crystal; case; theory; remark; HOMO energy relative to the polar Pca2_1 film, anion-aligned [eV]; lowest unoccupied level relative to that of the polar Pca21 film, aligned at the anions [eV]
Pca2₁ ZrO₂ with 6.25% Ge on the cation sites; coherent with the (001) plane of the polar phase at -1% biaxial strain, in its own most stable orientation, one SQS supercell (Zr₃₀Ge₂O₆₄); HSE06 on r²SCAN+rVV10 geometries; not checked against measurements; 0.00; 0.00
m-HfO₂ (P21/c); on a (001) polar-phase template at -1% epitaxial strain, each phase in its own minimum-energy orientation; HSE06 on r²SCAN+rVV10 geometries; not checked against measurements; -0.05; -0.41
Pca2₁ Hf₀.₅Zr₀.₅O₂ with 6.25% Ti on the cation sites; coherent with the (111) plane of the polar phase at +1% biaxial strain, in its own most stable orientation, one SQS supercell (Hf₁₅Zr₁₅Ti₂O₆₄); HSE06 on r²SCAN+rVV10 geometries; not checked against measurements; 0.00; 0.00
polar Pca2₁ phase of HfO₂ with 3.12 cat.% Sr and compensating vacancies on 1.56% of O sites; coherent with the (111) plane of the polar phase at -2% biaxial strain, in its own most stable orientation, one SQS supercell (Hf₃₁SrO₆₃); HSE06 on r²SCAN+rVV10 geometries; not checked against measurements; 0.00; 0.00